1. ullmannite-type IrSbSe (P213): r2SCAN compression modulus 142 GPa
2. Ga3Pd2La (P6/mmm): r2SCAN+rVV10 compression modulus 118 GPa
3. Ca7Zr(BO3)6 (R-3): r2SCAN compression modulus 104 GPa
4. Al4GaSb5 (Imm2): r2SCAN+rVV10 compression modulus 57 GPa
5. GaNiLa (Pnma): r2SCAN compression modulus 76 GPa
6. Na2S (P63/mmc): r2SCAN compression modulus 31 GPa; vs lab value: Na2S (antifluorite, Fm-3m): bulk modulus = 49.4 GPa
7. Mn2CdI6 (P-31m): r2SCAN+U+rVV10 compression modulus 19 GPa
8. Cu7Rh (Fm-3m): r2SCAN compression modulus 176 GPa
9. Li8Sb2Te (I4/mmm): r2SCAN compression modulus 31 GPa
10. Ba3Na4P4 (Immm): r2SCAN+rVV10 compression modulus 38 GPa
11. Ca3Al2N4 (C2/c): r2SCAN compression modulus 121 GPa
12. Sc3Ni8Ag (R3m): r2SCAN compression modulus 159 GPa